DFT results

[r2SCAN+U fit to orders, Monte Carlo] cesium iron oxide CsFeO2 [Fd-3m]: T_N (fit to magnetic configurations) = 944 K